Task: estimate the r2SCAN+rVV10 result for the band of the Si-O stretch of OH bonded to Si (mixed with the motion of the slab's own bonds; 3 modes per cell) at the reacting site after the step O-HfCl3* + O → O-HfOCl2* + Cl (earlier: HfCl4 binds at O-H and loses Cl as HCl) on low-cristobalite SiO2(101) (single-silanol coverage: 4.9 nm⁻²) (1.6 nm² cell) (remark: such values missed their lab check in r2SCAN+rVV10; the product may have lower forms).
Answer: lowest harmonic normal-mode frequency within the band 978 1/cm and harmonic wave number of the uppermost mode in the band 999 1/cm